First-principles data

Compound  System  Theory  Remark  Result
gas-phase ion-pair formation e⁻ + Mo(NtBu)Cl → MoCl⁻ + NtBu⁺ (rearranged) + e⁻  -  B2GP-PLYP-D3(BJ)//ωB97X-D3(BJ)  not checked against measurements; a ground state's spin is unsure  0 K thermochemical limit for the reaction 9.87 eV
the gas-phase dissociation SF2Br⁺ → SFBr + F⁺  -  ωB97M-V//ωB97X-D3(BJ)  not checked against measurements  0 K dissociation energy 11.52 eV
O at the (11-22)[1-100] symmetric tilt grain boundary of hcp Ru  one solute per 0.95 nm² of boundary area  r²SCAN  only its sign was checked against measurements; the host has moments that may be an artifact  effect of solute on work of separation, per solute atom, Rice-Wang (positive = cohesion-enhancing, negative = embrittling), without solute rearrangement to other surface sites -3.58 eV; Δ(2γ_int), solute left at its as-cleaved site -0.61 J/m^2
otherwise Cl-terminated Si(001)-(2×1) with rebonded SB steps  reaction H* + H* → H2(g) (recombinative desorption) at two neighbouring rebonded atoms at a step's foot (Si-H and Si-H), 4.73 nm² supercell  HSE06-D3(BJ)//r2SCAN+rVV10  not checked against measurements  reaction energy including product desorption 2.37 eV; ΔE_rxn (adsorbed products, before desorption) 2.28 eV; desorption energy of the gas-phase product 0.08 eV